DFT results

## freestanding (001)-oriented Hf0.5Zr0.5O2 thin film 12 cation layers thick, cut from the ferroelectric orthorhombic Pca2_1 phase, polar axis c, Hf and Zr in alternate planes, with 1 × (OH⁻ added on the positive face and H⁺ added on the negative face) per 26 Å² cell
r2SCAN+rVV10 results
remark: not checked against measurements
interlayer separation Δz between cation planes 7 and 8 (plane 1 at the positive polar surface): 2.527 Å
interlayer separation Δz between cation planes 8 and 9 (plane 1 at the positive polar surface): 2.528 Å
interlayer separation Δz between cation planes 9 and 10 (plane 1 at the positive polar surface): 2.525 Å
interlayer separation Δz between cation planes 10 and 11 (plane 1 at the positive polar surface): 2.542 Å
interlayer separation Δz between cation planes 11 and 12 (plane 1 at the positive polar surface): 2.499 Å

## W(110) with 8.0×10¹⁴ F/cm² on its terrace, etch step *WOF2 + *F → WOF3(g) (the W is an adatom, and takes F from the terrace), 1.13 nm² cell
RPBE//r2SCAN+rVV10 results
remark: not checked against measurements; a higher saddle may lie on the way; the saddle may be that of another motion
energy barrier: 0.35 eV
barrier for the reverse step, starting from the adsorbed products: 0.54 eV

## the aqueous cleavage of the Si-H bond of Si(OSiH3)3-H (a cluster model of silicon's native oxide) by NH2O⁻, 3 further explicit waters, etchant at 1 mol/L, associative path
LC-ωPBE-D3(BJ)/SMD//B3LYP-D4 results
remark: this method missed its lab check; in ωB97M-V/SMD it lies below a neighboring minimum, so is no barrier from that side
relative Gibbs energy of TS1 (Si-O formation, 25 °C, separated reactants taken as zero): 33.0 kJ/mol

## Si(100)-(2×1), with one H on each dimer atom, etch step (*Ge)(*Si)(*SiH)SiH + F2(g) → (*Ge)(*Si)SiHF + *SiHF (F2 breaking the Si-Si dimer bond; Ge in place of one of the site's Si neighbours), 1.18 nm² cell
r2SCAN+rVV10 results
remark: not checked against measurements
energy change from the separated reactants to the product: -7.88 eV
product energy relative to the isolated reactants, at the most favourable site found: -7.95 eV